Computed values

According to r²SCAN, an O atom (bonded to 1 Ga and 2 Zn; 3.10 Å from the defect) at an O vacancy holding one H (charge +1; as H on metal; the missing O was bonded to 2 In and 2 Zn; nearest metals Zn at 2.0 Å, Zn at 2.0 Å, In at 2.1 Å, Zn at 3.2 Å and Ga at 3.3 Å) in a-InGaZnO₄ (cooling rate 270 K/ps) (remark: such values missed their lab check; a learned potential made the glass; includes a lasting rearrangement of the glass) has a ¹⁷O quadrupole coupling C_Q (eQV_zz/h) of 5.64 MHz and a ηQ of 0.20.